Q: What does r2SCAN+DMFT on the frontier bands at 600 K, paramagnetic give for pyrochlore Lu2V2O7 (space group Fd-3m) (bands: r2scan, kelvin: 600)?
A: The band gap in the paramagnetic state (frontier-band DMFT) is 2.0 eV and the long-lived local moment along one axis from paramagnetic DMFT on the frontier bands is 1 Bohr magnetons.

Task: estimate the r2SCAN+DMFT on the frontier bands at 600 K, paramagnetic result for orthorhombic perovskite VCaO3 (bands: r2scan, kelvin: 600).
Answer: band gap in the paramagnetic state (frontier-band DMFT) 0.0 eV